We ran PBEsol on a Ge dopant on a Si site in ZnCo2Si (Fm-3m) (substitution level 1/8) and found that its lattice constant a is 5.570 Å, its mean distance from the doped site to its 8 nearest neighbours is 2.436 Å and its change in volume per atom is 0.767 %.
We ran PET-OMat-S+D3(BJ) (machine-learned potential) on InSbS (C2/m) and found that its lowest optical phonon at the zone centre (negative if imaginary) is 44.85 cm⁻¹.
When a B dopant on a C site in a sheet of LiCN4H2O (substitution level 1/4) is calculated with HSE06, the calculated widest gap near the Fermi level is 3.022 eV, the calculated gap between filled and empty levels is 1.744 eV, the net spin moment of the cell is 1 μB and the largest spin moment on one atom is 0.098 μB.
When an ordered Cd0.2Zn0.8Te(100) slab (I-4) (19.4 Å slab) is calculated with HISS+SOC, the ionization energy is 5.9 eV.
When a neutral missing Bi atom in BiCuBa2O6 (I4/mmm) (relative to the pure elements, supercell of 40 atoms) is calculated with MACE-MPA-0 (machine-learned potential) (remark: doubtful: it relaxed to a cell whose proportions differ from the given one's by over 8%), the formation energy is 6.1 eV.
When Ti8Co7Ir (I4/mmm) is calculated with PBEsol, the density of states within about 0.4 eV of the Fermi level is 1.101 states/eV per atom, the spin polarisation near the Fermi level is 13.51 %, the largest spin moment on one atom is 1.036 μB and the energy of mixing from TiIr and TiCo in the P4/mmm structure is -3.061 meV/atom.
We ran r2SCAN on a neutral Y vacancy (20-fold site) in Y3Fe8Ni (R-3m) (36-atom cell) and found that its density of states within about 0.4 eV of the Fermi level is 0.683 states/eV per atom, its spin polarisation near the Fermi level is -50.45 %, its net spin moment of the cell is 58.25 μB and its largest spin moment on one atom is 2.925 μB.
When a Sn3Y5(100) slab (I4/mcm) (11.9 Å slab) is calculated with LDA, the work function is 3.8 eV.